Computed values

crystal & system & method & remark & result \\
\hline
CH3NHC(ads) → CH2NHC(ads) + H(ads) on the Ru(10-11) surface & - & harmonic transition-state theory on rev-vdW-DF2 & this method missed its lab check on barriers & log₁₀ of the forward rate constant k_f (s⁻¹) at 200 °C 5.9; log₁₀ of the forward rate constant k_f (s⁻¹) at 300 °C 7.1; log₁₀ of the forward rate constant k_f (s⁻¹) at 400 °C 7.9; log10 of the reverse rate coefficient in s⁻¹ per surface site at 300 °C, for unit coverages of the reacting species 6.4 \\
reaction MoCp(CO)2(NO)* + H* → Mo(CO)2(NO)* + CpH* on Mo(110) precovered with 4.6 H per nm² & 1.75 nm² surface supercell & harmonic transition-state theory on RPBE//rev-vdW-DF2 & the barrier may be too high, as the path starts above the reactants' lowest state; the path may rise further; only an estimate, as no saddle converged; may be too fast, as any rise to the separated fragments isn't counted; further bonds break past the saddle & log10 of the forward rate coefficient in s⁻¹ per surface site at 200 °C, for unit coverages of the reactants -20.0; log10 of the forward rate coefficient in s⁻¹ per surface site at 300 °C, for unit coverages of the reactants -13.8; log10 of the forward rate coefficient in s⁻¹ per surface site at 400 °C, for unit coverages of the reactants -9.4 \\